Simulation summary

MgSe2Zn (P-4m2, #115), hafnium-for-zinc substitution, ordered phase of the alloy
functional: DD-RSH-CAM
dNN(Hf–Se) at q = -1: 2.59 Å
Hf dopant offset from the lattice site at q = -1: 0.48 Å